Compound, Case, Functional, Remark, Result
Sc-substituted polar orthorhombic ZrO2 with Sc on 6.25% of cation sites and 1.56% of the O sites vacant to compensate it, "(001) film, -1% biaxial strain, one Zr30Sc2O63 SQS", DFT-LDA, not checked against measurements, mean static permittivity (at fixed strain) 23.9; static permittivity normal to the film (at fixed strain) 26.5; mean optical permittivity 5.44; static permittivity along the long axis a (at fixed strain) 20.3; static permittivity along b (at fixed strain) 24.9; static permittivity along the polar axis c (at fixed strain) 26.5
"Gd-doped, O-deficient tetragonal ZrO2 (P42/nmc) with Gd on 6.25% of cation sites and compensating vacancies on 1.56% of O sites", "relaxed lattice parameters and positions (zero stress), one Zr30Gd2O63 SQS, no configurational averaging", HSE06 hybrid DFT, the same calculation in r2SCAN+rVV10 missed its lab check, mean static permittivity (at fixed strain) 44.6; lowest principal static permittivity (at fixed strain) 21.3; middle principal static permittivity (at fixed strain) 55.3; highest principal static permittivity (at fixed strain) 57.1
(111) SrTiO3/LaScO3 perovskite SL, "3 and 1 cation planes in turn, stress-free, space group P1, pseudocubic axes a ≤ b ≤ c, single domain at 0 K and fixed strain", r²SCAN+rVV10 with PBEsol's Born charges and ε∞, "this method missed its lab check; a very soft mode makes the permittivity uncertain normal to the layers; the cell is polar, so this may be a frozen ferroelectric's response; its symmetry isn't settled; omits the quantum motion that keeps real SrTiO3 non-polar", mean static permittivity 82.3; static permittivity normal to the layers 92.5; static permittivity along a 79.7; static permittivity along b 91.8; static permittivity along c 75.4
Al-doped SrHfO3 perovskite with 1 Al on Hf sites and 1 interstitial hydrogen per 8 f.u., "most favorable arrangement found, cell and ions relaxed, space group P1, pseudo-cubic axes with a ≤ b ≤ c, monodomain fixed-strain response at 0 K", DFT-LDA, "the same calculation in r2SCAN+rVV10 missed its lab check; the cell is polar, so this may be a frozen ferroelectric's response", mean static permittivity 31.5; static permittivity along a 29.5; static permittivity along b 31.6; static permittivity along c 33.4
monoclinic P21/c ZrO2 with 3.12% Si substitution on the cation sublattice and 3.12% uncompensated vacancies on the O sublattice, "relaxed lattice parameters and positions (zero stress), one Zr31SiO62 SQS, no configurational averaging", HSE06 hybrid DFT, not checked against measurements, mean static permittivity (at fixed strain) 19.6; mean optical permittivity 4.82; lowest principal static permittivity (at fixed strain) 16.7; middle principal static permittivity (at fixed strain) 19.4; highest principal static permittivity (at fixed strain) 22.6
La-substituted polar orthorhombic HfO2 with La on 6.25% of cation sites and 1.56% of the O sites vacant to compensate it, "(111) film, +1% biaxial strain, one Hf30La2O63 SQS", DFT (PBEsol), not checked against measurements, mean static permittivity (at fixed strain) 24.6; static permittivity normal to the film (at fixed strain) 23.7; mean optical permittivity 5.10; static permittivity along the long axis a (at fixed strain) 21.7; static permittivity along b (at fixed strain) 26.4; static permittivity along the polar axis c (at fixed strain) 25.9
anatase TiO2 supercell of 8 formula units with 2 Ti replaced by Er and 1 O vacancy, "energetically most favorable arrangement found, stress-free cell (P1), referred to ideal anatase axes with a ≤ b, mechanically clamped single-domain response at 0 K", r²SCAN+rVV10 with PBEsol's Born charges and ε∞, this method missed its lab check; the anatase cell is probably only metastable; the anatase cell is partly reconstructed, mean static permittivity 20.5; static permittivity along a 16.6; static permittivity along b 23.0; static permittivity along c 21.8
polar orthorhombic (Pca21) ZrO2 with La on 6.25% of the cation sites and Ta on 6.25% of the cation sites, "stress-free, one quasi-random Zr28La2Ta2O64 cell", DFT-LDA, -, mean static permittivity (at fixed strain) 26.3; static permittivity along the long axis a (at fixed strain) 22.5; static permittivity along b (at fixed strain) 28.7; static permittivity along the polar axis c (at fixed strain) 27.6
4-formula-unit SrTiO3 perovskite supercell with 1 Ba substituted for Sr, "(001) film clamped to the lattice of SrRuO3, space group Pm, pseudocubic axes a ≤ b, single domain at 0 K and fixed strain", r²SCAN+rVV10 with PBEsol's Born charges and ε∞, "this method missed its lab check; for one orientation of the dopants; the cell is polar, so this may be a frozen ferroelectric's response; omits the quantum motion that keeps real SrTiO3 non-polar", mean static permittivity 790; static permittivity normal to the film 95.8; static permittivity along a 1140; static permittivity along b 1140; static permittivity along c 95.7
monoclinic (P21/c) ZrO2 with N on 3.12% of the anion sites and F on 3.12% of the anion sites, Zr32O60N2F2 cell at its equilibrium lattice parameters, r²SCAN+rVV10, -, mean static permittivity (at fixed strain) 19.5; lowest principal static permittivity (at fixed strain) 16.3; middle principal static permittivity (at fixed strain) 20.7; highest principal static permittivity (at fixed strain) 21.5
"ZrO2 with the monoclinic P21/c structure, Gd acceptors on 12.5% of the cation sublattice, O-site vacancies (3.12%) providing charge compensation", "relaxed lattice parameters and positions (zero stress), one Zr28Gd4O62 SQS, no configurational averaging", HSE06 hybrid DFT, -, mean static permittivity (at fixed strain) 19.4; lowest principal static permittivity (at fixed strain) 16.9; middle principal static permittivity (at fixed strain) 19.8; highest principal static permittivity (at fixed strain) 21.5
"monoclinic Hf0.5Zr0.5O2, space group P21/c, with Ge substituted on 6.25% of the cation sublattice", "epitaxially strained to the (001) plane of the polar phase at -2% biaxial strain, in its own lowest-energy orientation, single Hf15Zr15Ge2O64 SQS", r²SCAN+rVV10, not checked against measurements, "mean static permittivity (at fixed strain) 18.0; static permittivity normal to the film (at fixed strain, with its long axis along the film's normal and its twofold axis in the film's plane) 15.4; mean optical permittivity 4.74; lowest principal static permittivity (at fixed strain) 15.1; middle principal static permittivity (at fixed strain) 19.2; highest principal static permittivity (at fixed strain) 19.8"